DFT results

| formula | method | remark | n-type Schottky barrier [eV] | p-type Schottky barrier [eV] |
|---|---|---|---|---|
| vanadium dihydride contact on gallium arsenide (110) | r²SCAN with HSE06 band edges | this method failed its lab check | 0.21 | 1.01 |
| TiRe on c-BN(001) | r²SCAN with HSE06 band edges | this method failed its lab check | 3.41 | 2.37 |
| magnesium contact on β-Ga2O3(100) | r²SCAN with HSE06 band edges | this method failed its lab check | -0.04 | 4.23 |
| Lu3Si5 on Si(001), with segregated Zn | r²SCAN with HSE06 band edges | this method failed its lab check | 0.01 | 1.10 |
| Pm-3m TiIr3(111) on Pn-3m SiC2N4(111) | r²SCAN+rVV10 with HSE06 band edges | this method failed a lab check: a barrier's change between two metals on one substrate | 2.70 | 2.86 |
| titanium disilicide (010) [Cmcm] on top of niobium dioxide (101) [I41/a] | r²SCAN+rVV10 with HSE06 band edges | this method failed a lab check: a barrier's change between two metals on one substrate | 0.36 | 1.16 |
| dimolybdenum carbide (010) [Pbcn] on top of LiAlSi(110) [F-43m] | r²SCAN+rVV10 with HSE06 band edges | this method failed a lab check: a barrier's change between two metals on one substrate | 0.11 | 0.36 |
| SrSn(010) [Cmcm] on top of Si2CN4(100) [Aea2] | r²SCAN+rVV10 with HSE06 band edges | this method failed a lab check: a barrier's change between two metals on one substrate | 0.83 | 4.94 |